Formula; Case; Method; Density of states within about 0.2 eV of the Fermi level [states/eV per atom]
face-centered cubic hafnium(110); 14.0 Å slab; DFT-PBEsol; 1.382